## silver (Ag) (space group #139)
GGA-PBEsol results
remark: doubtful: it includes the strain energy of another functional's geometry
structural energy difference ΔE relative to the fcc phase: 30.23 meV atom⁻¹

## hcp aluminum
TPSS results
remark: doubtful: it includes the strain energy of another functional's geometry
structural energy difference ΔE relative to the fcc phase: 35.43 meV atom⁻¹

## hcp nickel (space group #194)
revPBE results
remark: doubtful: it includes the strain energy of another functional's geometry
structural energy difference ΔE relative to the fcc phase: 28.09 meV atom⁻¹

## hexagonal close-packed platinum
SevenNet-l3i5 (machine-learned potential) results
structural energy difference ΔE relative to the fcc phase: 32.00 meV atom⁻¹